Simulation summary

LiCo<sub>2</sub>Si (space group Fm-3m)
functional: r²SCAN
calculated energy band gap: 0.00 eV

Na<sub>2</sub>Mg<sub>2</sub>Al(PO<sub>4</sub>)<sub>3</sub> (space group C2)
functional: r2SCAN, of the electrons alone, at long wavelengths
linear birefringence: 0.005
optical refractive index: 1.470

Rh<sub>2</sub>Sn<sub>3</sub>S<sub>3</sub>(31-42) (space group R-3)
functional: r2SCAN+rVV10
γ<sub>surf</sub>: 1.24 J/m²

TaFe2Ru9Ga2Al4 (space group C2/m), (010) surface
functional: r²SCAN
γ<sub>surf</sub>: 2.44 J/m²

Ga2TeSe2 (space group Cc)
functional: r2SCAN+rVV10
calculated minimum vertical gap between the valence and conduction bands: 1.58 eV

BaY<sub>4</sub>Ga<sub>2</sub>Te<sub>4</sub> (space group P6<sub>3</sub>/mmc)
functional: r²SCAN
shear elastic modulus: 34 GPa
E: 87 GPa

Li<sub>2</sub>BaCd<sub>4</sub> (space group I4/mmm)
functional: r2SCAN, from the optical spectrum
intraband plasma energy ħω_p: 4.06 eV

V<sub>2</sub>Mn<sub>5</sub>Co<sub>2</sub>Al<sub>3</sub> (space group I4mm)
functional: r²SCAN
shear elastic modulus: 90 GPa
E: 213 GPa

BiSbSe4 (space group C2/m)
functional: r2SCAN+rVV10
calculated energy band gap: 0.72 eV

Tc2Ru3C (space group P-6m2)
functional: r²SCAN
shear elastic modulus: 199 GPa
E: 501 GPa

Tl2Si2O5 (space group Fm-3m)
functional: G0W0@r2SCAN
G0W0 Fermi surface complexity factor for holes: 3.0
minimum directional hole effective mass (G₀W₀): 2.88 m0
maximum directional hole effective mass (G₀W₀): 2.88 m0
assured Fermi surface complexity factor for holes from G0W0: 3.0
assured hole density-of-states effective mass (G0W0): 6.00 m0

Ba2GaTaO6 (space group Fm-3m), temperature: 300
functional: Boltzmann equation in PET-MAD, on a structure that the potential relaxed and DFT didn't
direction-averaged lattice thermal conductivity at 300 K from the phonon BTE with a machine-learning interatomic potential: 9.59 W/(m·K)
lattice thermal conductivity (LTC) along the highest-LTC direction, MLFF-based BTE, 300 K: 9.59 W/(m·K)
κ<sub>L</sub> along the lowest-κ direction at 300 K (MLIP, BTE): 9.59 W/(m·K)
anisotropy factor κ<sub>lat</sub>(max)/κ<sub>lat</sub>(min) at T = 300 K from the BTE with MLIP force constants: 1.00
average lattice thermal conductivity without isotope scattering at 300 K from the Boltzmann transport equation with a machine-learned interatomic potential: 9.65 W/(m·K)
MLIP-predicted mean relative line width of the phonon modes at 300 K from the Peierls-Boltzmann equation: 1.82 %

BiZr<sub>2</sub>O<sub>2</sub>(102) (space group I4/mmm)
functional: r²SCAN
γ<sub>surf</sub>: 1.05 J/m²

BAsO3 (space group Pa-3)
functional: r²SCAN
volume per atom: 11.9 Å3/atom

BaTeF<sub>6</sub> (space group Cm)
functional: r2SCAN+rVV10
net magnetic moment μ: 0.00 μB/atom

β-V<sub>2</sub>O<sub>5</sub> (space group P2<sub>1</sub>/m)
functional: r2SCAN+U
net magnetic moment μ: 0.00 μB/atom